DFT results

DFT-HSE06 predicts that CuPt-ordered InGaP2 [R3m] has a calculated minimum vertical band gap of 1.342 eV. In experiments on it, the band gap is 1.8 eV (CuPt-ordered, 298 K, spontaneously ordered sample, approximate value).
GLLB-SC gives a sheet of CuAlI4 (+1% biaxial strain in its plane) a calculated minimum vertical band gap of 2.529 eV.
DFT-PBEsol predicts that Al1 Ge1 Nb1 O8 Si1 [I-4m2] has a calculated minimum vertical band gap of 3.753 eV.
optB88-vdW gives ScInGaAlS6 [R3] (-1.5% biaxial strain in the (11-20) plane) a calculated minimum vertical band gap of 1.730 eV.